| Formula | Symmetry | System | Method | Remark | Isotropic ¹⁷⁷Hf hyperfine coupling a [MHz] | Axial ¹⁷⁷Hf hyperfine coupling b (A∥ = a + 2b) [MHz] |
|---|---|---|---|---|---|---|
| monoclinic HfO2 | No. 14 | nearest-neighbor V_O–Nb_Hf pair, charge 0, spin 1/2, on the O site with 4 Hf at a mean 2.20 Å, about C1 symmetry, nucleus: Hf with 6 O at 2.06 to 2.19 Å, 3.35 Å from the atom with the most spin | DD-PBE0 on HSE06 geometries | hardly checked against measurements for such a metal; the isotropic part lacks core polarization | -21.1 | -1.47 |